Simulation summary

At the PBEsol ΔSCF on r²SCAN+rVV10 geometries level, a surface Zr atom (bonded to 6 O, and to N of the adsorbate; 1.4 Å below the adsorbate-free surface's top heavy atom; one of 2 alike) beside intact adsorbed N2H4 on clean (-111) face of ZrO$_2$ in the monoclinic phase (coverage 0.75 × 10¹⁴ cm⁻²) (remark: its lab check passed, but had no case like this; its calibration, in a metal, may not carry over; less sure for a transition metal in a compound) shows a Zr 3d5/2 binding energy (referenced to the vacuum level of the adsorbate-free surface, calibrated to one measured line) of 186.43 eV.